Calculated properties

Within scalar-relativistic CCSD(T), an isolated pair of neutral Pd and Pb atoms (lowest electronic state found, head-on collision, by centre-of-mass energy) (remark: not checked against measurements) is found to have an apsis of the collision at 300 eV of 1.014 Å and an apsis of the collision at 1000 eV of 0.759 Å.
a pair of neutral C and Hf atoms in vacuum (b = 0 trajectory on the lowest electronic state found, as a function of relative translational energy) was studied in scalar-relativistic PBE0 (remark: not checked against measurements; lacks spin-orbit coupling, which matters here), where its apsis of the collision at 1 eV equals 1.379 Å, its apsis of the collision at 3 eV equals 1.328 Å, its apsis of the collision at 10 eV equals 1.210 Å, its apsis of the collision at 30 eV equals 1.045 Å and its apsis of the collision at 100 eV equals 0.833 Å.
a pair of neutral Mg and Mo atoms in vacuum (b = 0 trajectory on the lowest electronic state found, as a function of relative translational energy) was studied in scalar-relativistic MP2 (remark: not checked against measurements; less sure, as one determinant describes the pair poorly), where its apsis of the collision at 3 eV equals 1.971 Å, its apsis of the collision at 10 eV equals 1.609 Å and its apsis of the collision at 300 eV equals 0.723 Å.
Within scalar-relativistic LDA, an isolated Ag⁰–Ag⁰ atom pair (b = 0 trajectory on the lowest electronic state found, as a function of relative translational energy) (remark: not checked against measurements) is found to have an apsis of the collision at 1 eV of 1.936 Å, an apsis of the collision at 3 eV of 1.851 Å, an apsis of the collision at 10 eV of 1.681 Å, an apsis of the collision at 30 eV of 1.470 Å, an apsis of the collision at 100 eV of 1.201 Å and an apsis of the collision at 300 eV of 0.947 Å.
Within scalar-relativistic MP2, a pair of neutral V and Ru atoms in vacuum (b = 0 trajectory on the lowest electronic state found, as a function of relative translational energy) (remark: not checked against measurements; less sure, as one determinant describes the pair poorly; far from CCSD(T), as second order isn't enough) is found to have an apsis of the collision at 1 eV of 1.388 Å and an apsis of the collision at 3 eV of 1.363 Å.
a pair of neutral Rh and Ta atoms in vacuum (b = 0 trajectory on the lowest electronic state found, as a function of relative translational energy) was studied in scalar-relativistic r2SCAN (remark: not checked against measurements; lacks spin-orbit coupling, which matters here), where its apsis of the collision at 1 eV equals 1.666 Å, its apsis of the collision at 3 eV equals 1.623 Å, its apsis of the collision at 10 eV equals 1.520 Å, its apsis of the collision at 30 eV equals 1.367 Å and its apsis of the collision at 100 eV equals 1.152 Å.
Within scalar-relativistic Hartree-Fock, a pair of neutral Sr and In atoms in vacuum (b = 0 trajectory on the lowest electronic state found, as a function of relative translational energy) (remark: not checked against measurements) is found to have an apsis of the collision at 1000 eV of 0.689 Å and an apsis of the collision at 3000 eV of 0.484 Å.
a pair of neutral S and Ag atoms in vacuum (b = 0 trajectory on the lowest electronic state found, as a function of relative translational energy) was studied in scalar-relativistic ωB97M-V (remark: not checked against measurements), where its apsis of the collision at 1 eV equals 1.758 Å, its apsis of the collision at 3 eV equals 1.671 Å, its apsis of the collision at 10 eV equals 1.495 Å, its apsis of the collision at 30 eV equals 1.274 Å, its apsis of the collision at 100 eV equals 1.013 Å and its apsis of the collision at 300 eV equals 0.794 Å.
a pair of neutral Ga and Cd atoms in vacuum (b = 0 trajectory on the lowest electronic state found, as a function of relative translational energy) was studied in scalar-relativistic r2SCAN (remark: not checked against measurements), where its apsis of the collision at 1 eV equals 2.095 Å, its apsis of the collision at 3 eV equals 1.903 Å, its apsis of the collision at 10 eV equals 1.640 Å, its apsis of the collision at 30 eV equals 1.383 Å, its apsis of the collision at 100 eV equals 1.114 Å and its apsis of the collision at 300 eV equals 0.876 Å.
a pair of neutral Kr and Lu atoms in vacuum (b = 0 trajectory on the lowest electronic state found, as a function of relative translational energy) was studied in scalar-relativistic ωB97M-V (remark: not checked against measurements), where its apsis of the collision at 1 eV equals 2.532 Å, its apsis of the collision at 3 eV equals 2.187 Å, its apsis of the collision at 10 eV equals 1.828 Å, its apsis of the collision at 30 eV equals 1.513 Å, its apsis of the collision at 100 eV equals 1.188 Å and its apsis of the collision at 300 eV equals 0.924 Å.
a pair of neutral Zn and Hg atoms in vacuum (b = 0 trajectory on the lowest electronic state found, as a function of relative translational energy) was studied in scalar-relativistic LDA (remark: not checked against measurements), where its apsis of the collision at 1 eV equals 2.128 Å, its apsis of the collision at 3 eV equals 1.927 Å, its apsis of the collision at 10 eV equals 1.671 Å, its apsis of the collision at 30 eV equals 1.424 Å, its apsis of the collision at 100 eV equals 1.151 Å and its apsis of the collision at 300 eV equals 0.906 Å.
a pair of neutral Li and Mo atoms in vacuum (b = 0 trajectory on the lowest electronic state found, as a function of relative translational energy) was studied in scalar-relativistic Hartree-Fock (remark: not checked against measurements), where its apsis of the collision at 1 eV equals 2.119 Å, its apsis of the collision at 3 eV equals 1.753 Å, its apsis of the collision at 10 eV equals 1.337 Å, its apsis of the collision at 30 eV equals 1.006 Å, its apsis of the collision at 100 eV equals 0.720 Å and its apsis of the collision at 300 eV equals 0.503 Å.
a pair of neutral Al and Se atoms in vacuum (b = 0 trajectory on the lowest electronic state found, as a function of relative translational energy) was studied in scalar-relativistic r2SCAN (remark: not checked against measurements), where its apsis of the collision at 1 eV equals 1.647 Å, its apsis of the collision at 3 eV equals 1.585 Å, its apsis of the collision at 10 eV equals 1.440 Å, its apsis of the collision at 30 eV equals 1.223 Å, its apsis of the collision at 100 eV equals 0.930 Å and its apsis of the collision at 300 eV equals 0.700 Å.
Within scalar-relativistic LDA, an isolated pair of neutral Tc and Pt atoms (lowest electronic state found, head-on collision, by centre-of-mass energy) (remark: not checked against measurements) is found to have an apsis of the collision at 300 eV of 0.958 Å, an apsis of the collision at 1000 eV of 0.729 Å and an apsis of the collision at 3000 eV of 0.535 Å.
a pair of neutral Ga and In atoms in vacuum (b = 0 trajectory on the lowest electronic state found, as a function of relative translational energy) was studied in scalar-relativistic PBE0 (remark: not checked against measurements), where its apsis of the collision at 1 eV equals 2.001 Å, its apsis of the collision at 3 eV equals 1.862 Å, its apsis of the collision at 10 eV equals 1.631 Å, its apsis of the collision at 30 eV equals 1.384 Å, its apsis of the collision at 100 eV equals 1.116 Å and its apsis of the collision at 300 eV equals 0.882 Å.
Within scalar-relativistic MP2, an isolated pair of neutral Co and Au atoms (lowest electronic state found, head-on collision, by centre-of-mass energy) (remark: not checked against measurements) is found to have an apsis of the collision at 30 eV of 1.366 Å and an apsis of the collision at 100 eV of 1.102 Å.
a pair of neutral B and V atoms in vacuum (b = 0 trajectory on the lowest electronic state found, as a function of relative translational energy) was studied in scalar-relativistic LDA (remark: not checked against measurements), where its apsis of the collision at 1 eV equals 1.279 Å, its apsis of the collision at 3 eV equals 1.210 Å, its apsis of the collision at 10 eV equals 1.063 Å, its apsis of the collision at 30 eV equals 0.889 Å, its apsis of the collision at 100 eV equals 0.686 Å and its apsis of the collision at 300 eV equals 0.4939 Å.
Within scalar-relativistic CCSD(T), a pair of neutral B and Au atoms in vacuum (b = 0 trajectory on the lowest electronic state found, as a function of relative translational energy) (remark: not checked against measurements) is found to have an apsis of the collision at 1 eV of 1.432 Å, an apsis of the collision at 3 eV of 1.372 Å, an apsis of the collision at 10 eV of 1.241 Å, an apsis of the collision at 30 eV of 1.062 Å, an apsis of the collision at 100 eV of 0.839 Å and an apsis of the collision at 300 eV of 0.635 Å.
Within scalar-relativistic MP2, an isolated pair of neutral Zr and Lu atoms (lowest electronic state found, head-on collision, by centre-of-mass energy) (remark: not checked against measurements; less sure, as one determinant describes the pair poorly) is found to have an apsis of the collision at 1 eV of 1.905 Å and an apsis of the collision at 3 eV of 1.819 Å.
Within scalar-relativistic CCSD(T), a pair of neutral Zn and Nb atoms in vacuum (b = 0 trajectory on the lowest electronic state found, as a function of relative translational energy) (remark: not checked against measurements) is found to have an apsis of the collision at 1 eV of 2.101 Å, an apsis of the collision at 3 eV of 1.903 Å, an apsis of the collision at 30 eV of 1.349 Å and an apsis of the collision at 100 eV of 1.061 Å.
Within scalar-relativistic LDA, an isolated pair of neutral Ne and Cs atoms (lowest electronic state found, head-on collision, by centre-of-mass energy) (remark: not checked against measurements) is found to have an apsis of the collision at 1000 eV of 0.509 Å.
Within scalar-relativistic LDA, a pair of neutral N and In atoms in vacuum (b = 0 trajectory on the lowest electronic state found, as a function of relative translational energy) (remark: not checked against measurements) is found to have an apsis of the collision at 1 eV of 1.514 Å, an apsis of the collision at 3 eV of 1.439 Å, an apsis of the collision at 10 eV of 1.292 Å, an apsis of the collision at 30 eV of 1.100 Å, an apsis of the collision at 100 eV of 0.857 Å and an apsis of the collision at 300 eV of 0.647 Å.
Within scalar-relativistic r2SCAN, an isolated pair of neutral B and Hg atoms (lowest electronic state found, head-on collision, by centre-of-mass energy) (remark: not checked against measurements) is found to have an apsis of the collision at 1 eV of 1.732 Å, an apsis of the collision at 3 eV of 1.581 Å, an apsis of the collision at 10 eV of 1.353 Å, an apsis of the collision at 30 eV of 1.114 Å, an apsis of the collision at 100 eV of 0.856 Å and an apsis of the collision at 300 eV of 0.643 Å.
Within scalar-relativistic ωB97M-V, a pair of neutral H and K atoms in vacuum (b = 0 trajectory on the lowest electronic state found, as a function of relative translational energy) (remark: not checked against measurements) is found to have an apsis of the collision at 1 eV of 1.402 Å, an apsis of the collision at 3 eV of 1.245 Å, an apsis of the collision at 10 eV of 0.955 Å, an apsis of the collision at 30 eV of 0.674 Å, an apsis of the collision at 100 eV of 0.4423 Å and an apsis of the collision at 300 eV of 0.2658 Å.
a pair of neutral Mn and Ru atoms in vacuum (b = 0 trajectory on the lowest electronic state found, as a function of relative translational energy) was studied in scalar-relativistic MP2 (remark: not checked against measurements), where its apsis of the collision at 1 eV equals 1.804 Å, its apsis of the collision at 100 eV equals 0.998 Å, its apsis of the collision at 300 eV equals 0.798 Å and its apsis of the collision at 3000 eV equals 0.4173 Å.
Within scalar-relativistic Hartree-Fock, a pair of neutral H and Ca atoms in vacuum (b = 0 trajectory on the lowest electronic state found, as a function of relative translational energy) (remark: not checked against measurements) is found to have an apsis of the collision at 1 eV of 1.405 Å, an apsis of the collision at 3 eV of 1.258 Å, an apsis of the collision at 10 eV of 0.978 Å, an apsis of the collision at 30 eV of 0.685 Å, an apsis of the collision at 100 eV of 0.4469 Å and an apsis of the collision at 300 eV of 0.2733 Å.
an isolated pair of neutral Be and Au atoms (lowest electronic state found, head-on collision, by centre-of-mass energy) was studied in scalar-relativistic Hartree-Fock (remark: not checked against measurements), where its apsis of the collision at 1 eV equals 1.630 Å, its apsis of the collision at 3 eV equals 1.510 Å, its apsis of the collision at 10 eV equals 1.300 Å, its apsis of the collision at 30 eV equals 1.071 Å, its apsis of the collision at 100 eV equals 0.821 Å and its apsis of the collision at 300 eV equals 0.597 Å.
Within scalar-relativistic LDA, a pair of neutral S and Kr atoms in vacuum (b = 0 trajectory on the lowest electronic state found, as a function of relative translational energy) (remark: not checked against measurements) is found to have an apsis of the collision at 1000 eV of 0.523 Å and an apsis of the collision at 3000 eV of 0.3464 Å.
Within scalar-relativistic MP2, a pair of neutral K and Ir atoms in vacuum (b = 0 trajectory on the lowest electronic state found, as a function of relative translational energy) (remark: not checked against measurements) is found to have an apsis of the collision at 300 eV of 0.844 Å, an apsis of the collision at 1000 eV of 0.616 Å and an apsis of the collision at 3000 eV of 0.4362 Å.
a pair of neutral H and Te atoms in vacuum (b = 0 trajectory on the lowest electronic state found, as a function of relative translational energy) was studied in scalar-relativistic MP2 (remark: not checked against measurements), where its apsis of the collision at 1000 eV equals 0.2062 Å and its apsis of the collision at 3000 eV equals 0.1101 Å.
Within scalar-relativistic Hartree-Fock, a pair of neutral As and Rb atoms in vacuum (b = 0 trajectory on the lowest electronic state found, as a function of relative translational energy) (remark: not checked against measurements) is found to have an apsis of the collision at 1 eV of 2.540 Å, an apsis of the collision at 3 eV of 2.253 Å, an apsis of the collision at 10 eV of 1.781 Å, an apsis of the collision at 30 eV of 1.446 Å, an apsis of the collision at 100 eV of 1.121 Å and an apsis of the collision at 300 eV of 0.847 Å.
Within scalar-relativistic Hartree-Fock, a pair of neutral Sc and Bi atoms in vacuum (b = 0 trajectory on the lowest electronic state found, as a function of relative translational energy) (remark: not checked against measurements) is found to have an apsis of the collision at 300 eV of 0.908 Å, an apsis of the collision at 1000 eV of 0.654 Å and an apsis of the collision at 3000 eV of 0.4617 Å.